Formula	Theory	Remark	lg(k_fwd/s⁻¹) at 200 °C	lg(k_fwd/s⁻¹) at 300 °C	lg(k_fwd/s⁻¹) at 400 °C	log10 of the reverse rate constant in s⁻¹ at 300 °C, per site at unit coverages
dissociation step Mo(NH)(CO)4(ad) → Mo(NH)(CO)3(ad) + CO(ad) on β-Mo2N(001) with mixed Mo/N termination	harmonic transition-state theory on rev-vdW-DF2	this method missed its lab check on barriers; an earlier saddle may be higher	11.6	11.7	11.8	8.4